* MgF2 [Pa-3]: r²SCAN calculated density 3.44 g/cm^3, decomposition energy ΔE_d (compound minus competing phases) 57 meV atom⁻¹, E_coh 4.93 eV atom⁻¹; vs measured: MgF2 (P42/mnm): density = 3.18 g/cm³ (Irtran-1), cohesive energy = 4.91 eV per atom (heats of formation)
* Ir2PtSrO6 [C2/m, #12]: r²SCAN calculated density 8.88 g/cm^3, decomposition energy ΔE_d (compound minus competing phases) 144 meV atom⁻¹, E_coh 5.07 eV atom⁻¹
* Ti5CuSb2 [I4/mcm]: r²SCAN+rVV10 calculated density 6.61 g/cm^3, decomposition energy ΔE_d (compound minus competing phases) 19 meV atom⁻¹, E_coh 4.75 eV atom⁻¹, DOS at the Fermi level 0.90 per eV per atom
* TlNi [P6/mmm, #191]: r²SCAN+rVV10 calculated density 12.29 g/cm^3, decomposition energy ΔE_d (compound minus competing phases) 106 meV atom⁻¹, E_coh 3.53 eV atom⁻¹, DOS at the Fermi level 0.50 per eV per atom
* Na3NbO4 [C2/m]: r²SCAN+rVV10 calculated density 3.93 g/cm^3, decomposition energy ΔE_d (compound minus competing phases) -113 meV atom⁻¹, E_coh 5.17 eV atom⁻¹; vs measured: density = 3.84 g/cm³ (form A, monoclinic, X-ray density, Z = 8, X-ray powder diffraction)
* LuBi2O4I [P4/mmm]: r²SCAN calculated density 8.95 g/cm^3, decomposition energy ΔE_d (compound minus competing phases) -30 meV atom⁻¹, E_coh 4.75 eV atom⁻¹
* Al3Tl4Ge3O12I [P-43n, #218]: r²SCAN calculated density 5.26 g/cm^3, decomposition energy ΔE_d (compound minus competing phases) 31 meV atom⁻¹, E_coh 4.88 eV atom⁻¹
* Zr3Ni3Sb4 [I-43d]: r²SCAN+rVV10 calculated density 8.36 g/cm^3, decomposition energy ΔE_d (compound minus competing phases) -5 meV atom⁻¹, E_coh 5.12 eV atom⁻¹
* Al3ZnCa2 [R-3m, #166]: r²SCAN calculated density 3.03 g/cm^3, decomposition energy ΔE_d (compound minus competing phases) 12 meV atom⁻¹, E_coh 3.08 eV atom⁻¹, DOS at the Fermi level 0.49 per eV per atom
* HgSr2Ba2 [I4/mmm, #139]: GGA-PBEsol calculated density 4.66 g/cm^3, DOS at the Fermi level 1.11 per eV per atom
* PtGe2 [Pnnm, #58]: r²SCAN calculated density 10.58 g/cm^3, DOS at the Fermi level 0.34 per eV per atom
* β-K2SO4-type Cs2SeO4: r²SCAN calculated density 4.44 g/cm^3, decomposition energy ΔE_d (compound minus competing phases) -180 meV atom⁻¹, E_coh 3.74 eV atom⁻¹; vs measured: density = 4.4528 g/cm³ (293 K)
* PdMg2Si [F-43m, #216]: r²SCAN calculated density 4.80 g/cm^3, decomposition energy ΔE_d (compound minus competing phases) 229 meV atom⁻¹, E_coh 3.30 eV atom⁻¹, DOS at the Fermi level 0.21 per eV per atom
* LaLiSi [P4/nmm, #129]: rev-vdW-DF2 calculated density 4.32 g/cm^3, decomposition energy ΔE_d (compound minus competing phases) 14 meV atom⁻¹, DOS at the Fermi level 0.35 per eV per atom
* NbBiS2 [P-6m2, #187]: r²SCAN+rVV10 calculated density 7.02 g/cm^3, decomposition energy ΔE_d (compound minus competing phases) 8 meV atom⁻¹, E_coh 4.84 eV atom⁻¹, DOS at the Fermi level 0.16 per eV per atom
* LiSbS2 [P4_12_12, #92]: r²SCAN+rVV10 calculated density 3.90 g/cm^3, E_coh 3.42 eV atom⁻¹
* Sn2Au2Ba [P4/nmm, #129]: r²SCAN calculated density 9.70 g/cm^3, decomposition energy ΔE_d (compound minus competing phases) -37 meV atom⁻¹, E_coh 3.72 eV atom⁻¹, DOS at the Fermi level 0.43 per eV per atom
* Cs4TeS5 [Cm, #8]: r²SCAN+rVV10 calculated density 3.93 g/cm^3, decomposition energy ΔE_d (compound minus competing phases) 2 meV atom⁻¹, E_coh 3.13 eV atom⁻¹
* Ta15HfO35 [Amm2, #38]: GGA-PBEsol calculated density 8.81 g/cm^3, DOS at the Fermi level 0.13 per eV per atom
* TiLiON [Pbcm, #57], NSP calculation: r²SCAN calculated density 3.27 g/cm^3, E_coh 5.69 eV atom⁻¹
* SrBaO2 [I4_1/amd, #141]: r²SCAN calculated density 5.54 g/cm^3, decomposition energy ΔE_d (compound minus competing phases) 29 meV atom⁻¹, E_coh 5.22 eV atom⁻¹
* CdAuNa4 [I422, #97]: GGA-PBEsol calculated density 4.15 g/cm^3, DOS at the Fermi level 0.41 per eV per atom
* InZnLi2 [F-43m, #216]: r²SCAN+rVV10 calculated density 4.91 g/cm^3, decomposition energy ΔE_d (compound minus competing phases) -14 meV atom⁻¹, E_coh 2.21 eV atom⁻¹, DOS at the Fermi level 0.23 per eV per atom
* Heusler PbPd2Lu: r²SCAN calculated density 12.72 g/cm^3, decomposition energy ΔE_d (compound minus competing phases) 13 meV atom⁻¹, E_coh 4.54 eV atom⁻¹, DOS at the Fermi level 0.42 per eV per atom
* BeCaSi [P-6m2, #187]: r²SCAN calculated density 2.24 g/cm^3, decomposition energy ΔE_d (compound minus competing phases) 50 meV atom⁻¹, E_coh 3.90 eV atom⁻¹, DOS at the Fermi level 0.35 per eV per atom
* Hg2MoO4·H2O [P-1, #2], NSP calculation: r²SCAN+rVV10 calculated density 7.13 g/cm^3, E_coh 3.89 eV atom⁻¹
* LiCuBe2 [Fm-3m]: GGA-PBEsol calculated density 3.82 g/cm^3, DOS at the Fermi level 0.27 per eV per atom
* RbCdScTe3 [R-3m]: r²SCAN calculated density 4.97 g/cm^3, decomposition energy ΔE_d (compound minus competing phases) 24 meV atom⁻¹, E_coh 3.26 eV atom⁻¹
* NbOBr2 [C2, #5]: r²SCAN+rVV10 calculated density 4.89 g/cm^3, decomposition energy ΔE_d (compound minus competing phases) -40 meV atom⁻¹, E_coh 4.92 eV atom⁻¹
* TiMg2O4 [P4_122, #91]: r²SCAN calculated density 3.55 g/cm^3, decomposition energy ΔE_d (compound minus competing phases) 5 meV atom⁻¹, E_coh 5.94 eV atom⁻¹; vs measured: density = 3.52 g/cm³ (tetragonal)
* rock salt ThN [Fm-3m, #225]: r²SCAN calculated density 11.83 g/cm^3, decomposition energy ΔE_d (compound minus competing phases) -94 meV atom⁻¹, E_coh 7.09 eV atom⁻¹, DOS at the Fermi level 0.51 per eV per atom; vs measured: density = 11.9 g/cm³, cohesive energy = 1426 kJ/mol (heats of formation)
* CuScAsP [P4/nmm, #129]: r²SCAN+rVV10 calculated density 5.63 g/cm^3, decomposition energy ΔE_d (compound minus competing phases) 13 meV atom⁻¹, E_coh 4.61 eV atom⁻¹, DOS at the Fermi level 0.17 per eV per atom